At the DFT-PBEsol level, As on the Sn site (site 2 of 4) in tetragonal Sn8GeSi7 (P-4, No. 81) (1/16 substitution) (remark: doubtful) shows an energy of substitution of 0.21 eV.

At the DFT-PBEsol level, a (110) surface slab of ZrAuZn2 (ca. 9 Å thick, outermost zinc exchanged for gallium) shows a DOS within ~0.2 eV of EF of 0.546 states/eV per atom.

At the DFT-r2SCAN level, orthorhombic MoRu2Ni (Imm2, No. 44) shows a ΔEf of 0.09 eV atom⁻¹.

At the DFT-r2SCAN level, Mn on the Ni site (next to 4 Al and 8 Ni) in orthorhombic Ni5Al3 (Cmmm, No. 65) (1/20 substitution) shows a cell length a of 6.471 Å, a length of lattice vector b of 7.519 Å, a unit-cell edge length c of 3.773 Å, an average distance from the dopant site to its 12 nearest neighbors of 2.564 Å and a relative change in volume per atom of 1.191 %.

According to DFT-r2SCAN, the (11-20) facet of trigonal Nb4W2Mo3 (P-3m1, No. 164) (6.8 Å slab) has a γ_surf of 2.96 J/m².

According to DFT-PBEsol, IrNi5 (Amm2) has a B0 of 245 GPa.

According to DFT-r2SCAN, the (100) facet of tetragonal ZrCo2P2 (I4/mmm, No. 139) (3.7 Å slab) has a calculated energy band gap of 0.00 eV.

At the DFT-r2SCAN level, the (100) facet of tetragonal TaIr8 (I4/mmm, No. 139) (8.2 Å slab) shows an average distance from each atom to its closest neighbor of 2.627 Å, a slab thickness between the outermost nuclei of 6.677 Å and a shortest interatomic distance of 2.590 Å.

According to DFT-r2SCAN, a (100) surface slab of Mg4PdAl (film thickness ~10 Å) has a work function φ of 3.60 eV.

According to r2SCAN+SOC, Pb on the Bi site in hexagonal Sr5Ga5Bi (P-6m2, No. 187) (1/4 substitution) (remark: doubtful: it includes the strain energy of another functional's geometry) has an energy of substitution of 0.40 eV.

According to DFT-HSE06, the (10-10) surface of Sc3Ru2IrAl3 (P-62m) (17.6 Å film) has a work function φ of 3.35 eV.

At the DFT-HSE06 level, a (100) surface slab of KMnF3 (ca. 9 Å thick, outermost fluorine exchanged for hydrogen) shows a calculated energy band gap of 3.63 eV.

At the DFT-r2SCAN level, a neutral vacant Zn site in tetragonal RhZn2Ga (P4/mmm, No. 123) (32-site supercell, all Δμ = 0 relative to the elemental phases) (remark: doubtful) shows an energy of formation of 0.44 eV.

According to DFT-PBEsol, Bi on the Se site (4-fold site) in orthorhombic CaY2Se4 (Imma, No. 74) (1/32 substitution) has a net μ_spin per cell of 1 μ_B and a highest spin magnetic moment among all atomic sites of 0.367 μ_B.

At the r2SCAN+rVV10 level, PbAt2 (R-3m) shows a cell volume per atom of 44.8 Å³ per atom.

According to DFT-r2SCAN, trigonal InGa3P3Sb (P3m1, No. 156) has a calculated energy band gap of 0.00 eV.